| Formula | Symmetry | Case | Functional | Remark | Result |
|---|---|---|---|---|---|
| InGaZnO$_4$ | P2/m, #10 | $\mathrm{Sn_{Ga}}$-$\mathrm{V_{Ga}}$ pair, ordered-cation model, N↑ − N↓ equivalent to 1 μB at q = +1 and 2 μB at q = 0, q = +1 not in its lowest-energy configuration but a metastable one | hybrid DFT (HSE06) | may be a broken-symmetry spin state; one charge is never the lowest (negative U); the spin is unsure; from an extrapolated curve; such values missed their lab check | relaxation energy (charge +1, from the geometry of charge 0) 0.94 eV; Huang Rhys factor (charge +1, from the geometry of charge 0) 30 |
| otherwise clean Si(001)-2×1 | - | band of the Si-Cl stretch of Cl bonded to Si (one mode per cell) at the reacting site before the step Cl* + H* → HCl(g) (at neighbouring atoms of two dimers in one row (Si-Cl and Sn-H)), 2.4 nm² cell | r2SCAN+rVV10 | - | mean length of the stretching bonds 2.072 Å; Cartesian force constant between the bond's two atoms (along the bond) 13.8 eV/Å² |
| heavily phosphorus-doped ZnO (P63mc, 2.78% of the zinc replaced, 1.2×10²¹ dopant atoms/cm³) | - | periodic array of neutral dopants, at the undoped r2SCAN lattice, site symmetry m | DFT (r2SCAN) | not checked against measurements; another form is close in energy, and other methods may prefer it | lattice strain along c if the cell were freed 0.069 %; lattice strain perpendicular to c if the cell were freed 0.256 %; linear lattice strain per dopant density 1.65 Å³; calculated change in the band gap from the dopants' lattice strain alone -0.006 eV |
| amorphous In-Zn mixed oxide with a molar In-to-Zn ratio of 1:5 | - | O atom (bonded to 1 In and 3 Zn; 3.37 Å from the defect) at interstitial H (charge -1; as a hydroxyl; nearest metals Zn at 2.5 Å, Zn at 2.6 Å, Zn at 2.6 Å, Zn at 2.7 Å and In at 2.7 Å) | LAK on r2SCAN geometries | such values missed their lab check; a learned potential made the glass; it may ionize in a larger cell; metals trap two of the electrons, and in HSE06 such forms are almost never as stable as charge +1; includes a lasting rearrangement of the glass | quadrupole coupling C_Q of ¹⁷O 3.96 MHz |
| TiB$_2$ | P6/mmm, #191 | vacancy-mediated migration of calcium, occupying the Ti lattice site, associated with a missing Ti atom | RPBE on r2SCAN geometries | the same calculation in r2SCAN missed its lab check; may not be converged with the cell's size | activation energy of diffusion at a fixed vacancy concentration 5.81 eV |
| amorphous In-Ga mixed oxide with a molar In-to-Ga ratio of 1:5 | - | O atom (bonded to 3 Ga; 3.88 Å from the defect) at interstitial H (charge +1; as a hydroxyl; nearest metals Ga at 2.3 Å, Ga at 2.6 Å, Ga at 2.8 Å, Ga at 2.8 Å and Ga at 2.8 Å) | HSE06 on r2SCAN geometries | such values missed their lab check; a learned potential made the glass | quadrupole coupling C_Q of ¹⁷O 6.16 MHz |
| TiSi$_2$ | Cmcm, #63 | Ag impurity, Δμ$_i$ ≤ 0 and vacancy E$_f$ ≥ 0 as the only bounds on the rich limits, no limits from other compounds | optB86b-vdW on r2SCAN geometries | not checked against measurements | equilibrium activation energy of diffusion as an interstitial, from its most stable site (Ti-rich) 6.14 eV; equilibrium activation energy of diffusion as an interstitial, from its most stable site (Si-rich) 5.29 eV |
| reaction of aqueous HF plus H$_3$O⁺ that breaks the Ge–N bond in a GeF$_3$-NH$_2$ cluster representing the oxidized surface of germanium nitride | - | 3 more waters included explicitly, 1 mol dm⁻³ etchant with its components already associated, proceeds associatively | ωB97M-V/SMD//B3LYP-D4 | this method missed its lab check | gas-phase electronic part of the Gibbs energy barrier at 25 °C 161.2 kJ/mol; continuum solvation part of the Gibbs energy barrier at 25 °C -59.9 kJ/mol; zero-point part of the Gibbs energy barrier at 25 °C -2.8 kJ/mol; thermal enthalpy part of the Gibbs energy barrier at 25 °C -0.3 kJ/mol; entropic (-TΔS) part of the Gibbs energy barrier at 25 °C -1.1 kJ/mol |
| amorphous In-Ga-Zn-O (In:Ga:Zn = 5:1:6) | - | Zn atom (neighbours O at 1.94, 2.00 and 2.01 Å; H at 1.66 Å; nearest metal Zn at 2.95 Å; 1.66 Å from the defect) at interstitial H (charge -1; as H on metal; nearest metals Zn at 1.7 Å, Zn at 1.8 Å, Zn at 2.9 Å, Zn at 2.9 Å and In at 3.1 Å) | DFT (r2SCAN) | such values missed their lab check; a learned potential made the glass; usually not the lowest form at this charge | quadrupole coupling C_Q of ⁶⁷Zn 9.4 MHz; field-gradient asymmetry η 0.39 |
| *CCHCHC(O)CCHCHC → *CCHCHCCCHCHC + *O over Pt(111) | - | - | harmonic transition-state theory on RPBE//rev-vdW-DF2 | - | log10 of the forward rate constant in s⁻¹ (200 °C) -0.9; log10 of the forward rate constant in s⁻¹ (300 °C) 1.6; log10 of the forward rate constant in s⁻¹ (400 °C) 3.3; log10 of the backward rate constant in s⁻¹ (300 °C, per site at unit coverages) 3.5 |
| MoN | Pnma | Cr on Mo's site | optB86b-vdW on r2SCAN geometries | - | magnetic moment of Cr 0.99 μB |
| W(110) (clean surface) | - | ordered monolayer of the carboxylic acid C8H8O2 (R-COOH → RCOO* + ½ H2, R = benzyl) | r2SCAN+rVV10 on rev-vdW-DF2 geometries | not checked against measurements; a small difference, which magnifies errors | reaction energy per added molecule (on going from 3.54 to 4.04 per nm², negative if favourable) -2.2 eV |
| monoclinic ZrO2 | P21/c | Sc on Zr's site next to Sc on Zr's site, in its lowest form at each charge | DFT (r2SCAN) | the pair may not be bound; not checked against measurements | lowest principal value of the elastic dipole (positive if it expands the crystal) (charge -2, Fermi level at the valence band top) -3.3 eV; middle principal value of the elastic dipole (positive if it expands the crystal) (charge -2, Fermi level at the valence band top) -2.4 eV; highest principal value of the elastic dipole (positive if it expands the crystal) (charge -2, Fermi level at the valence band top) 6.0 eV |
| (11$\bar{2}$0) 4H-SiC with a nitrided SiO$_2$ dielectric | - | C atom (bonded to 1 H at 1.11 Å and 3 Si at 1.94 to 1.99 Å; bonded to the added H; 6.9 Å into the 4H-SiC from the other interface) at interstitial H (charge +1; 7.3 Å into the 4H-SiC from the interface) in a stack | HSE06 ΔSCF | atoms' shifts narrowly missed their lab check; one small model of the interface | core-level C 1s binding-energy shift (relative to the mean line inside the 4H-SiC without the defect) 1.58 eV |
| chd adsorbed on Ru(0001) precovered with 1.3 dmpd per nm² | - | 1.59 nm² cell, chd: 1,3-cyclohexadiene, dmpd: 2,4-dimethylpentadienyl | rev-vdW-DF2 | - | shortest bond from adsorbate C to surface Ru 2.17 Å; shortest bond from adsorbate H to surface Ru 1.95 Å; longest C-C bond length within the adsorbate 1.53 Å; C-H bond length within the adsorbate 1.15 Å |
| amorphous Ga-Zn mixed oxide with a molar Ga-to-Zn ratio of 5:1 | - | Ga atom (bonded to 5 O at 1.87 to 1.95 Å), defect-free, melt-quenched sample 7 | HSE06 on r2SCAN geometries | such values missed their lab check; a learned potential made the glass | quadrupole coupling C_Q of ⁷¹Ga 25.1 MHz |